Computed values

crystal; functional; remark; result
gas-phase reaction [InCl3]2 → 2 InCl3; r2SCAN-D4//PBE0-D3(BJ); -; dissociation enthalpy at 298 K 126.0 kJ/mol
gas-phase reaction [GaH2(OiPr)]2 → 2 GaH2(OiPr); ωB97M(2)//PBE0-D3(BJ); not checked against measurements; dissociation enthalpy at 298 K 194.3 kJ/mol
gas-phase reaction [SnI4]2 → 2 SnI4; CCSD(T)//PBE0-D3(BJ); the dimer is a loose pair; dissociation enthalpy at 298 K 20.9 kJ/mol
gas-phase reaction [SiMe2]2 → 2 SiMe2; ωB97M(2)//PBE0-D3(BJ); not checked against measurements; dissociation enthalpy at 298 K 213.8 kJ/mol
gas-phase reaction [BCl2(OH)]2 → 2 BCl2(OH); ωB97M-V//PBE0-D3(BJ) in PySCF; "not checked against measurements; the dimer is a loose pair"; dissociation enthalpy at 298 K 21.7 kJ/mol
gas-phase reaction [Al(OH)3]2 → 2 Al(OH)3; PBE0-D3(BJ); not checked against measurements; "dissociation enthalpy at 298 K 240.4 kJ/mol; reaction entropy at 298 K and 1 bar 163 J/(mol K)"
gas-phase reaction [ZnCl(OMe)]2 → 2 ZnCl(OMe); CCSD(T)//PBE0-D3(BJ); not checked against measurements; dissociation enthalpy at 298 K 206.9 kJ/mol
gas-phase reaction [In(OSiMe3)3]2 → 2 In(OSiMe3)3; ωB97M(2)//PBE0-D3(BJ); not checked against measurements; dissociation enthalpy at 298 K 259.5 kJ/mol
gas-phase reaction [ZnMe(SH)]2 → 2 ZnMe(SH); ωB97M-V//PBE0-D3(BJ); not checked against measurements; "dissociation enthalpy at 298 K 73.7 kJ/mol; Gibbs energy of reaction at 298 K and 1 bar 24 kJ/mol; Gibbs energy of reaction at 500 K and 1 bar -12 kJ/mol; Gibbs energy of reaction at 700 K and 1 bar -47 kJ/mol"
the gas-phase reaction [Ga(NMe2)3]2 → 2 Ga(NMe2)3; r2SCAN-D4//PBE0-D3(BJ); not checked against measurements; dissociation enthalpy at 298 K 155.4 kJ/mol
gas-phase reaction [BCl2(OtBu)]2 → 2 BCl2(OtBu); CCSD(T)//PBE0-D3(BJ); not checked against measurements; dissociation enthalpy at 298 K 49.4 kJ/mol
gas-phase reaction Ta2I10 → 2 TaI5; RPBE//PBE0-D3(BJ); not checked against measurements; dissociation enthalpy at 298 K -31.0 kJ/mol